| Compound | Symmetry | System | Theory | Remark | Directionally averaged hole effective mass (harmonic mean) [m0] |
|---|---|---|---|---|---|
| Zr3Ge3N8 | R3 | - | GLLB-SC | doubtful | 3.176 |
| ordered Al$_{0.5}$In$_{0.5}$GaO$_{3}$ | Cm, no. 8 | - | PBE | doubtful | 1.786 |
| Cs$_{2}$CuAlBr$_{6}$ | Fm-3m, no. 225 | - | PBE+D4+U | doubtful | 0.821 |
| Sr$_{2}$TiSnO$_{6}$ | P4mm, no. 99 | +2.25% equibiaxial strain in (001), other strain components zero | PBE | - | 1.140 |